Simulation summary

## FeGeO₃(OH) (space group Cc, no. 9)
r²SCAN results
total magnetic moment per atom: 0.0 μB/atom

## Au₂RuO₆ (space group P4̄n2, no. 118)
r²SCAN results
total magnetic moment per atom: 0.0 μB/atom

## Pd₂VO₆ (space group P4₂/mnm, no. 136)
r²SCAN results
total magnetic moment per atom: 0.0 μB/atom

## CsHgBi (space group P2₁/m, no. 11)
r²SCAN results
total magnetic moment per atom: 0.0 μB/atom

## Cr₅Sn (space group C2/m, no. 12)
r²SCAN results
total magnetic moment per atom: 0.0 μB/atom

## Mn₄OsIrPd₄ (space group Amm2, no. 38)
r²SCAN results
remark: the magnetic order is undecided
total magnetic moment per atom: 0.1 μB/atom

## Cu₃CdSbS₅ (space group Pnma, no. 62)
r2SCAN+rVV10 results
total magnetic moment per atom: 0.0 μB/atom

## MnTiO₂(OH)₂ (space group Fdd2, no. 43)
r2SCAN+U results
total magnetic moment per atom: 0.0 μB/atom

## Tl2MoO6 (space group P-1)
r²SCAN results
total magnetic moment per atom: 0.0 μB/atom

## Pt₂Si₃ (space group P6₃/mmc, no. 194)
r²SCAN results
total magnetic moment per atom: 0.0 μB/atom

## Mg₅O₃ (space group Immm, no. 71)
r²SCAN results
total magnetic moment per atom: 0.0 μB/atom

## Sr₂AlIrS₅ (space group P3m1, no. 156)
r²SCAN results
total magnetic moment per atom: 0.0 μB/atom

## KSrRhNbO6 (space group Fddd)
GGA-PBEsol results
total magnetic moment per atom: 0.1 μB/atom

## AcMnN₂ (space group P1, no. 1)
r²SCAN results
total magnetic moment per atom: 0.0 μB/atom

## Ni₉O₁₀ (space group P1̄, no. 2)
r2SCAN+U results
total magnetic moment per atom: 0.0 μB/atom

## Cs2TlNiBr3Cl3 (space group I4/mmm)
r²SCAN results
total magnetic moment per atom: 0.0 μB/atom

## GeW2O7 (space group Pnma)
r2SCAN+U+rVV10 results
total magnetic moment per atom: 0.0 μB/atom

## Ta₄V₁₃Cr₃B₁₆ (space group I4/m, no. 87)
r²SCAN results
total magnetic moment per atom: 0.0 μB/atom

## AgMnSbO₄F₂ (space group P1̄, no. 2)
r2SCAN+U+rVV10 results
remark: the magnetic order is undecided
total magnetic moment per atom: 0.1 μB/atom

## Cu₃GeSi₂O₉ (space group P1̄, no. 2)
r2SCAN+U results
total magnetic moment per atom: 0.0 μB/atom

## Mg₃MoN₄ (space group P1̄, no. 2)
GGA-PBEsol results
total magnetic moment per atom: 0.0 μB/atom

## Ba₃Zn₃Bi₄ (space group Pnna, no. 52)
r²SCAN results
total magnetic moment per atom: 0.0 μB/atom

## W5N6 (space group P63/mcm)
r²SCAN results
total magnetic moment per atom: 0.0 μB/atom

## YSn2O3F (space group Imm2)
r2SCAN+rVV10 results
total magnetic moment per atom: 0.0 μB/atom

## VCrGe₂ (space group Pnma, no. 62)
r²SCAN results
total magnetic moment per atom: 0.0 μB/atom

## Mn₃AlN (space group Pm3̄m, no. 221)
r²SCAN results
total magnetic moment per atom: 0.0 μB/atom

## Ba₂OSe (space group P4/nmm, no. 129)
r2SCAN+rVV10 results
total magnetic moment per atom: 0.0 μB/atom

## TaMoO (space group P2₁, no. 4)
r²SCAN results
total magnetic moment per atom: 0.0 μB/atom

## Ca3CTe (space group I4/mmm)
r²SCAN results
total magnetic moment per atom: 0.0 μB/atom

## LaPaB8 (space group P42/mnm)
r²SCAN results
total magnetic moment per atom: 0.0 μB/atom

## Co₃MnSe₄ (space group Cm, no. 8)
r2SCAN+rVV10 results
total magnetic moment per atom: 0.0 μB/atom

## Zn₄O₂NF (space group I4̄, no. 82)
r²SCAN results
total magnetic moment per atom: 0.0 μB/atom